formula & space group & system & theory & remark & surface energy γ [J m⁻²] \\
\hline
SrIr2CuGa4 & R-3m & (11-20) surface, 8.5 Å film & vdW-DF-cx & doubtful: it includes the strain energy of another functional's geometry & 1.30 \\
Mg$_{4}$Ag$_{3}$ (100) surface & I4/mmm, No. 139 & 6.6 Å film & PBEsol & - & 1.08 \\
Sc$_{3}$Ir$_{2}$In$_{3}$ (10-10) surface & P-62m, No. 189 & 6.4 Å film & PBEsol & - & 1.71 \\
Ca$_{4}$PdIn (110) surface & C2/c, No. 15 & 14.5 Å film & PBEsol & - & 0.66 \\